Calculated properties

Crystal & Symmetry & Case & Method & Remark & Binding energy to the dislocation in charge state -1 (positive = attractive) [eV] & Binding energy to the dislocation in charge state +1 (positive = attractive) [eV] & Binding energy to the dislocation in charge state 0 (positive = attractive) [eV] \\
\hline
cubic SiC & F$\bar{4}$3m & B substituting for C at the Si core of the Lomer edge dislocation, Burgers vector 1/2⟨110⟩, line along ⟨110⟩, glide plane (001), core structure: 5/7 ring, one defect per 12.3 Å of line & DFT (r2SCAN) & this method missed its lab check in Si; the crystal between the cell's cores is strongly sheared & 1.63 & 2.06 & 1.95 \\